Ni2Co4Mo6B (Fd-3m) was studied in DFT-PBE, where its E_f equals -0.07 eV/atom.

Within DFT-PBEsol, HfO2 (P42/nmc) (-1.6% uniaxial strain along [100]) is found to have a strain energy of 2.095 meV per atom and an applied uniaxial stress (σ > 0 for tension) of -3.897 GPa.

Within DFT-PBEsol, ScCuO2 (P-6m2) (at 2.5 GPa) is found to have a ΔV/V of -1.645 %.

Within DFT-PBE, zinc blende Si0.5Ge0.5 is found to have a V/N of 21.9 Å³/atom.

Within DFT-PBE, AlGa2ScN4 (Pm) is found to have an electron effective mass m* of 0.27 m0.

Sn3AlV12 (Pmmm) was studied in DFT-PBE, where its largest atomic spin magnetic moment equals 0.000 μB.

Within DFT-PBEsol, Th2N2Te (I4/mmm) is found to have a low-frequency dielectric constant of 30.9.

Within SevenNet-0 (machine-learned potential), HfTaN2 (C2) is found to have an E_f of -1.40 eV/atom.

ordered Cd0.5Zn0.5S (P3m1) (+4.5% biaxial strain in the (0001) plane) was studied in GLLB-SC, where its electron effective mass m* equals 0.17 m0.

Within DFT-PBE, Si-II is found to have a lowest zone-centre optic mode frequency (negative when imaginary) of 131.2 cm-1.

Within rev-vdW-DF2, FePO3 (C2/m) (remark: not the ground state) is found to have a calculated energy gap of 0.32 eV.

TiZrS2Se2 (Pm) was studied in PBE+D3(BJ), where its min. Se–1NN distance equals 2.570 Å and its maximum first-shell bond length around selenium equals 2.675 Å.

Bi2Sn6AuAg (P2) was studied in DFT-r2SCAN, where its V/N equals 26.9 Å³/atom.

MoSiC2 (P63mc) (P3m1 order with 50% unlike pairs) was studied in DFT-PBE, where its V/N equals 11.7 Å³/atom.

Within optB88-vdW, CuBiSO (P4/nmm) is found to have a V/N of 16.6 Å³/atom.

Sn4Au (Ccce) (-1.2% uniaxial strain along [001]) was studied in DFT (LDA) (remark: doubtful), where its strain energy equals 0.992 meV per atom.

ZnSiO3 (Imm2) was studied in rigid-ion Morse (force field) (remark: without LO-TO splitting), where its highest-frequency Γ mode without LO–TO splitting equals 972 cm-1.

Within DFT (LDA), Ni5Lu (P6/mmm) (+2.4% biaxial strain in the (11-20) plane) is found to have an average DOS within approximately ±0.2 eV of the Fermi level of 1.241 states/eV per atom, a spin polarization near EF of -7.61 % and a largest atomic spin magnetic moment of 0.181 μB.

PbGe (F-43m) (at 4.5 GPa) was studied in DFT-r2SCAN, where its electronic DOS g(EF) equals 0.111 states/eV per atom.

Within DFT (LDA), Sn3S2Te (I4/mmm) is found to have a V/N of 25.7 Å³/atom.

GeBi3SbTe7 (P3m1) was studied in DFT (LDA), where its electron effective mass m* equals 0.10 m0.

Al2Nb (I4/mmm) (on the lattice of MoAl2) was studied in DFT-PBE, where its average DOS within approximately ±0.2 eV of the Fermi level equals 1.095 states/eV per atom and its mean magnitude of the group velocity on the Fermi surface equals 3.186 10⁵ m/s.

Al4SbPAs2 (Pm) (+0.75% uniaxial strain along [001]) was studied in GFN1-xTB (tight binding) (remark: without LO-TO splitting), where its highest-frequency Γ mode without LO–TO splitting equals 410 cm-1.

LaB3C3 (R3m) was studied in PET-OMat-S (machine-learned potential) (remark: doubtful: it relaxed to a cell whose proportions differ from the given one's by over 8%; without LO-TO splitting), where its highest-frequency Γ mode without LO–TO splitting equals 1195 cm-1.